a mean-field microkinetic model on r2SCAN+rVV10//rev-vdW-DF2 (worse than guessing on published processes) predicts that Co(tmeda)Cl2/SiH3Cl thermal ALD of CoSi2 on Si-terminated CoSi2(111) (doses: 10 Pa for 2 s then 100 Pa for 10 s, with 5 s purges, tmeda: tetramethylethylenediamine) (remark: this model missed its lab check; growth from the precursor alone may be false; the precursor already loosens a ligand as it lands; the model has no sink for the precursor's carbon, so any that stays limits growth; some by-products' volatility is assumed; saturation is unsure, as dense layers rebuild the surface; no growth of CoSi2; that may be false, as this functional puts deposition too far uphill) has a net Co deposition per ALD cycle at 100 °C of 0.00 atoms/nm², a net Si deposition per ALD cycle at 100 °C of 0.00 atoms/nm², a net Co deposition per ALD cycle at 200 °C of 0.056 atoms/nm² and a net Si deposition per ALD cycle at 200 °C of 0.11 atoms/nm².

a mean-field microkinetic model on optB88-vdW//rev-vdW-DF2 (worse than guessing on published processes) predicts that thermal-mode ALD of CoSi, step 1 CoCl2, step 2 SiCl4, step 3 H2, on the CoSi(100) growth surface with both Co and Si in the terminating layer (doses: 10 Pa for 2 s then 100 Pa for 10 s then 100 Pa for 10 s, with 5 s purges) (remark: this model missed its lab check; growth from the precursor alone may be false; some by-products' volatility is assumed; self-limited growth, off the film's composition) has a net Co deposition per ALD cycle at 200 °C of 2.9 atoms/nm², a net Si deposition per ALD cycle at 200 °C of 1.4 atoms/nm², a net Co deposition per ALD cycle at 300 °C of 3.7 atoms/nm², a net Si deposition per ALD cycle at 300 °C of 0.038 atoms/nm², a net Co deposition per ALD cycle at 400 °C of 4.7 atoms/nm² and a net Si deposition per ALD cycle at 400 °C of 0.021 atoms/nm².